DFT results

Formula & Space group & Case & Theory & Remark & Result \\
\hline
LaF3(0001) & - & ligand transfer F* + Zn(CH3)2 → CH3* + ZnF(CH3), which hands CH3 to a top La atom (originally bonded to 9 F), 1.33 nm² cell & r²SCAN+rVV10 & the ligand ends on another atom & ZPVE correction to ΔE$_{rxn}$ (separated products relative to separated reactants) -0.02 eV \\
hafnium orthosilicate (HfSiO$_4$) & I4$_1$/amd & Ge atom occupying a Hf lattice site (GeHf), charge +1, spin 1/2, about C1 symmetry, nucleus: O with 1 Si at 1.68 Å, 1 Ge at 1.93 Å and 1 Hf at 2.37 Å, 2.62 Å from the atom with the most spin & DD-PBE0 on HSE06 geometries & the sign means little, as η is near 1 & e²qQ/h for ¹⁷O -6.26 MHz \\